DFT results

Task: estimate the ωB97M-V//ωB97X-D3(BJ) result for the gas-phase dissociative electron attachment e⁻ + PtI4 → PtI3⁻ + I (remark: not checked against measurements).
Answer: minimum energy thermochemically required for the reaction at 0 K -3.18 eV